First-principles data

Compound & Symmetry & Case & Method & Remark & Result \\
\hline
Sn$_{4}$GeTe$_{4}$Se & R3m & negative charge carriers (e⁻) & HSE06 + SOC & - & maximum PF/τ at 300 K with a Seebeck coefficient of at least 100 μV/K in magnitude 12 ×10¹⁰ W/(m K² s); maximum PF/τ at 600 K with a Seebeck coefficient of at least 100 μV/K in magnitude 42 ×10¹⁰ W/(m K² s) \\
orthorhombic aluminium molybdate & - & negative charge carriers (e⁻) & HSE06 hybrid DFT & The electrons are so heavy that they may hop rather than move in bands, which the calculation assumes & maximum S²σ/τ at 300 K 6.4 ×10¹⁰ W/(m K² s); maximum S²σ/τ at 600 K 7.6 ×10¹⁰ W/(m K² s); maximum S²σ/τ at 900 K 7.4 ×10¹⁰ W/(m K² s) \\
AgMgRhF$_{6}$ & P$\bar{3}$1c & valence-band holes & r²SCAN + SOC & The holes are so heavy that they may hop rather than move in bands, which the calculation assumes & maximum S²σ/τ at 300 K 13 ×10¹⁰ W/(m K² s) \\
LaY$_{3}$(BO$_{3}$)$_{4}$ & R32 & negative charge carriers (e⁻) & HSE06 + SOC & - & maximum S²σ/τ at 300 K 4.0 ×10¹⁰ W/(m K² s); maximum S²σ/τ at 600 K 8.2 ×10¹⁰ W/(m K² s); maximum S²σ/τ at 900 K 13 ×10¹⁰ W/(m K² s) \\
W$_{3}$MoSe$_{4}$S$_{4}$ & P$\bar{6}$m2 & valence-band holes & r²SCAN + SOC & The undoped crystal's own electrons and holes change the coefficient by 10 μV/K or more up to 10¹⁹ per cm³ at 900 K, and the second set's often at heavier doping and lower temperature too. Those values hang on the gap, and on giving electrons and holes the same relaxation time. r2SCAN usually makes a gap too narrow. HSE06 gives these bands a gap of 0.95 eV & maximum PF/τ at 600 K with a Seebeck coefficient of at least 100 μV/K in magnitude 8.5 ×10¹⁰ W/(m K² s); maximum PF/τ at 900 K with a Seebeck coefficient of at least 100 μV/K in magnitude 21 ×10¹⁰ W/(m K² s) \\
CaMgGeO$_{4}$ olivine & - & valence-band holes & r²SCAN + SOC & - & maximum S²σ/τ at 300 K 13 ×10¹⁰ W/(m K² s); maximum S²σ/τ at 600 K 18 ×10¹⁰ W/(m K² s); maximum S²σ/τ at 900 K 19 ×10¹⁰ W/(m K² s) \\
Ba$_{5}$As$_{2}$O$_{2}$ & Ima2 & valence-band holes & r²SCAN + SOC & - & maximum S²σ/τ at 900 K 19 ×10¹⁰ W/(m K² s) \\
Bi$_{6}$GeSe$_{10}$ & R$\bar{3}$m & negative charge carriers (e⁻) & HSE06 + SOC & - & maximum PF/τ at 300 K with a Seebeck coefficient of at least 100 μV/K in magnitude 1.5 ×10¹⁰ W/(m K² s); maximum PF/τ at 600 K with a Seebeck coefficient of at least 100 μV/K in magnitude 4.3 ×10¹⁰ W/(m K² s) \\